First-principles data

* double perovskite Ba₂InNbO₆: r2SCAN hole polaron level above the VBM 1.46 eV, self-trapping energy E_ST of a hole 0.41 eV
* Na₂MgGeO₄ in Pc: r2SCAN hole polaron level above the VBM 1.96 eV, self-trapping energy E_ST of a hole 0.79 eV
* Cd₂Al₂O₅ in R3m: r2SCAN hole polaron level above the VBM 0.89 eV, self-trapping energy E_ST of a hole 0.31 eV
* MgTeO₄ in P2/c: r2SCAN hole polaron level above the VBM 1.85 eV, self-trapping energy E_ST of a hole 0.699 eV
* CeHf₃O₈ in P1: r2SCAN hole polaron level above the VBM 1.48 eV, self-trapping energy E_ST of a hole 0.57 eV, depth of the self-trapped hole level on O 1.48 eV
* ThGeO4 in I41/a: r2SCAN hole polaron level above the VBM 1.91 eV, self-trapping energy E_ST of a hole 0.661 eV
* Ga₄Ge₂O₈(OH)F₃ in Pc: r2SCAN hole polaron level above the VBM 2.29 eV, self-trapping energy E_ST of a hole 0.913 eV